Calculated properties

CHGNet 0.3.0 (machine-learned potential) run on C, sheet, +4% uniaxial strain in its plane, at right angles to a shortest lattice vector, other dimensions held finished: strain-induced change in total energy = 36.05 meV atom⁻¹, in-plane uniaxial stress (+ tensile, − compressive) = 10.98 N/m
PET-OMat-S (machine-learned potential) run on 3C-silicon carbide in F-43m, +3% biaxial strain in the (110) plane finished: strain-induced change in total energy = 29.84 meV atom⁻¹, average of the two in-plane principal stresses (tension taken as positive) = 14.38 GPa
MACE-MPA-0 (machine-learned potential) run on tetragonal rutile stannic oxide, +3% biaxial strain in the (001) plane, other dimensions held finished: strain-induced change in total energy = 22.74 meV atom⁻¹, average of the two in-plane principal stresses (tension taken as positive) = 8.879 GPa
MACE-MPA-0 (machine-learned potential) run on BaO6PbSn2 in P4/mmm, +1.6% uniaxial strain along [110], other dimensions held finished: strain-induced change in total energy = 2.683 meV atom⁻¹, σ_uniaxial (tensile > 0) = 3.678 GPa
MACE-MPA-0 (machine-learned potential) run on PtPdSi2 in Pmn21, -1% uniaxial strain along [100] finished: strain-induced change in total energy = 0.457 meV atom⁻¹, σ_uniaxial (tensile > 0) = -0.971 GPa
PBEsol+D3(BJ) run on potassium fluoride in Fm-3m, +1.6% biaxial strain in the (001) plane finished: strain-induced change in total energy = 2.659 meV atom⁻¹, average of the two in-plane principal stresses (tension taken as positive) = 1.436 GPa
DFT (PBEsol) run on O5TiW in Pmn21, +1% biaxial strain in the (001) plane finished: strain-induced change in total energy = 2.050 meV atom⁻¹, average of the two in-plane principal stresses (tension taken as positive) = 2.730 GPa
optB88-vdW run on CsCu2Hf2N4Rb in I-42m, +1.5% biaxial strain in the (001) plane, other dimensions held finished: strain-induced change in total energy = 5.931 meV atom⁻¹, average of the two in-plane principal stresses (tension taken as positive) = 3.186 GPa